Calculated properties

VCrMnAl (F-43m)
functional: DFT (r2SCAN)
theoretical density: 5.86 g/cm^3
E_compound − E_competing phases: -20 meV atom⁻¹
cohesive energy per atom: 4.02 eV atom⁻¹
total DOS at the Fermi energy: 0.10 per eV per atom